At the PBEsol level, scandium trialuminide (Al3Sc) (Pm-3m) (L12 structure, in uniaxial strain normal to (110), lateral lattice held) (remark: past the first instability in r2SCAN) shows a true stress σ at a tensile strain of 42% of 15.2 GPa.